First-principles data

Q: What does r2SCAN meta-GGA give for PbLa5SiO12 (#5) (remark: doubtful: the cell and its end members may not have kept one structure)?
A: The mixing energy relative to La5Pb2O12 and La5Si2O12 in the C2/m structure is -13.63 meV per atom.